Al3Ru2 in I4/mmm, no. 139, bromine trapped by the aluminum vacancy, energetically preferred site on the aluminum sublattice, bromine adjacent to 5 Ru and 5 Al by PBEsol on rescaled r2SCAN geometries (remark: not checked against measurements; the small cell strains the interstitial, raising its energy) => binding energy E_b between the vacancy and the Br interstitial (zero-point vibrations omitted, positive if binding is favourable) 6.13 eV, zero-point-corrected vacancy binding energy E_bind of interstitial Br (ZPE from r2SCAN, positive when binding is favorable) 6.13 eV